| Formula | Symmetry | Method | Remark | ΔH_mix relative to HfZr₃O₈ (Amm2) and HfTi₃O₈ (Amm2) [meV atom⁻¹] |
|---|---|---|---|---|
| HfZr2TiO8 | Amm2 | DFT-r2SCAN | doubtful: the cell and its end members may not have kept one structure | 31.08 |